Simulation summary

When the scandium silver hafnium selenide ScAgHfSe4 (space group Imma) is calculated with DFT-PBEsol, the heat of formation is -1.19 eV atom⁻¹.